DFT results

Q: What does ωB97M-V//ωB97X-D3(BJ) give for the gas-phase dissociative ionization e⁻ + SH(OEt) → S(OEt)⁺ + H + 2 e⁻ (remark: not checked against measurements)?
A: The thermochemical reaction threshold ΔE(0 K) is 11.91 eV.

Task: estimate the ωB97M-V//ωB97X-D3(BJ) result for the gas-phase dissociative electron attachment e⁻ + SnMe3 → SnMe2⁻ + CH3 (remark: not checked against measurements).
Answer: thermochemical reaction threshold ΔE(0 K) 0.95 eV

Task: estimate the B2GP-PLYP-D3(BJ)//ωB97X-D3(BJ) result for the gas-phase DEA pathway of W(C6H6)(CO)3 with W(C6H6)(CO)2⁻ as the ionic fragment and CO as the neutral fragment (remark: not checked against measurements).
Answer: thermochemical reaction threshold ΔE(0 K) 1.30 eV

Q: What does ωB97M-V//ωB97X-D3(BJ) give for ion-pair production in the gas phase (e + AlOBr → AlBr⁺ + O⁻ + e) (remark: not checked against measurements)?
A: The thermochemical reaction threshold ΔE(0 K) is 11.83 eV.

Task: estimate the CCSD(T)//ωB97X-D3(BJ) result for dissociative electron attachment to gas-phase CFI2 yielding CI2⁻ + F (remark: not checked against measurements).
Answer: thermochemical reaction threshold ΔE(0 K) 1.99 eV

Q: What does CCSD(T)//ωB97X-D3(BJ) give for the gas-phase dissociative electron attachment e⁻ + W(CO)(N2) → W(N2)⁻ + CO (remark: not checked against measurements; a ground state's spin is unsure)?
A: The thermochemical reaction threshold ΔE(0 K) is 0.14 eV.

Q: What does r2SCAN-D4//ωB97X-D3(BJ) give for the gas-phase dissociative ionization e⁻ + Pt(MeCp)Me3 → Pt(MeCp)Me2 + CH3⁺ + 2 e⁻ (remark: not checked against measurements)?
A: The thermochemical reaction threshold ΔE(0 K) is 12.20 eV.

Q: What does PBE0-D3(BJ)//ωB97X-D3(BJ) give for the gas-phase dissociative ionization e⁻ + Y(vinyl)Cl2 → Y(vinyl)Cl + Cl⁺ + 2 e⁻ (remark: not checked against measurements)?
A: The thermochemical reaction threshold ΔE(0 K) is 18.28 eV.